We ran transition-state theory on r2SCAN+rVV10 on the reaction [C5H9O2]* + HfCl4 → Cl* + [C5H9O2]HfCl3* at a full inhibitor layer of pivalic acid (bound by tBuCOOH + OH* → C5H9O2* + H2O; 3.3 per nm²) on a-HfO2 with a surface OH coverage of 6.7 per nm² (in-plane cell area 1.19 nm², pressure of the gas 10 Pa) (remark: not checked against measurements; from a constrained structure, not a true saddle; one patch of a glass that a learned potential made; the top is only an upper limit; the top may be a constrained point on the way into the layer; with estimated vibrations) and found that its log₁₀ of the Arrhenius prefactor for the surface reaction starting from the adsorbed state, in s⁻¹, at 250 °C is 11.8.